First-principles data

Formula; Space group; Case; Functional; Phonon frequency below which 50% of the heat is carried [cm^-1]; Phonon frequency below which 90% of the heat is carried [cm^-1]
RbLuBeF6; #11; at 600 K; r2SCAN meta-GGA; 46; 246
langasite-type Ba3Ga3TaSi2O14; -; at 300 K; r2SCAN meta-GGA; 45; 137
Ca3NiTiO6; #167; at 300 K; r2SCAN+U; 70; 233
BaCaZnAs2; #36; at 300 K; r2SCAN+rVV10; 43; 128
InGa7Sb8; F-43m; at 300 K; r2SCAN+rVV10; 34; 78
RuSbO4; #109; at 300 K; r2SCAN meta-GGA; 97; 213
La2CoFeO6; #148; at 600 K; r2SCAN+U; 95; 369
SrPtIrO6; P312; at 300 K; r2SCAN meta-GGA; 67; 156
ZrF4; P-1; at 300 K; r2SCAN meta-GGA; 65; 256
NiCr5S8; P2/m; at 600 K; r2SCAN meta-GGA; 72; 174
Mg2Te2O7; #8; at 300 K; r2SCAN meta-GGA; 56; 267
AlN; -; at 300 K; r2SCAN meta-GGA; 184; 371
Y3CuGeSe7; #173; at 300 K; r2SCAN meta-GGA; 32; 97
scheelite-type HfGeO4; -; at 600 K; r2SCAN meta-GGA; 76; 319
Ni; -; at 600 K; r2SCAN meta-GGA; 172; 233
Ba3Si2As4; #15; at 600 K; r2SCAN+rVV10; 31; 96
FeTa2O6; #136; at 300 K; r2SCAN+U; 70; 249
P2Te2O9; #9; at 600 K; r2SCAN meta-GGA; 42; 195
PtS2; #166; at 600 K; r2SCAN+rVV10; 83; 136
CsSc5S8; #12; at 300 K; r2SCAN meta-GGA; 79; 199
SrMn4O8; #12; at 600 K; r2SCAN+U; 127; 353
α-VO(SO4); -; at 600 K; r2SCAN+U+rVV10; 98; 339
NbS2Br2; #12; at 300 K; r2SCAN+rVV10; 40; 99
Ba3LaRhO6; #167; at 300 K; r2SCAN meta-GGA; 56; 163